| formula | symmetry | case | theory | result | measured |
|---|---|---|---|---|---|
| potassium sodium selenide (KNaSe) | F-43m, cubic | (110) slab, 5.2 Å thick film | DFT (PBEsol) | calculated band gap 2.02 eV | - |
| GaAlPSb(11-20) surface | P3m1, trigonal | 12.3 Å thick film | hybrid DFT (HSE06) | electron affinity (EA) 3.71 eV | - |
| FePt2Ni | Pmmm | - | EAM (force field) | average volume per atom 12.7 A^3/atom | - |
| TaMoSe3Te | P3m1 | P substituting for Se (site 1 of 3), 1 in 12 | rev-vdW-DF2 | electronic DOS in a window of about ±0.4 eV centered on the Fermi energy 0.428 states/eV per atom | - |
| molybdenum aluminum silicide (Mo6AlSi) | Pm-3, cubic | - | DFT (PBEsol) | electronic DOS in a window of about ±0.4 eV centered on the Fermi energy 0.480 states/eV per atom | - |
| W2Se3Te | P2_1/m, monoclinic | - | DFT-LDA | harmonic average of the effective mass of holes over crystal directions 0.843 m_0 | - |
| tantalum carbide (TaC) | F-43m, cubic | (110) slab, 8.4 Å thick film | PET-OMat-S (machine-learned potential) | γ_surf 2.04 J m-2 | TaC (phase not stated): mean surface energy = 1.29 J/m² (1373 K) |
| aluminum tantalum oxide (AlTaO4) | I4_1md, tetragonal | (110) slab, 6.9 Å thick film | DFT-LDA | calculated band gap 3.26 eV | - |
| scandium aluminum nitride (Sc4AlN5) | C2/m, monoclinic | - | DFT (PBE) | formation energy -1.73 eV atom⁻¹ | - |
| zirconium titanium silicide (ZrTiSi2) | Pmn2_1, orthorhombic | (100) slab, 7.5 Å thick film | DFT (PBE) | γ_surf 1.82 J m-2 | - |
| NbVO5 | Cm | - | DFT (PBEsol) | average volume per atom 12.9 A^3/atom | - |
| CsBSe3(001) surface | P2_1/c, monoclinic | 11.8 Å thick film | DFT (PBEsol) | calculated lowest direct bandgap 1.534 eV | - |